According to r2SCAN+rVV10, SrPdPtBi$_2$ in #11 has a d$_{NN}$(Pt–Bi) of 2.70 Å, a d$_{NN}$(Pd–Bi) of 2.73 Å and a d$_{NN}$(Sr–Pd) of 3.25 Å.
At the r2SCAN meta-GGA level, YRh$_2$B$_2$ in #70 shows a dip position in the reflection spectrum of 660 nm and a reflectance at the dip minimum of 40 %.